crystal & symmetry & measured & functional & result \\
\hline
A-type Ce2O3 & - & density 6.86 g/cm³ (trigonal) & r2SCAN+U & D_calc 6.87 g/cm^3; signed distance to the hull of all other phases (positive above) 24 meV per atom \\
CaCoC & P4_2/mmc & - & DFT-r2SCAN & D_calc 3.76 g/cm^3; crystal binding energy relative to isolated atoms 4.73 eV per atom; DOS(EF) 0.02 per eV per atom \\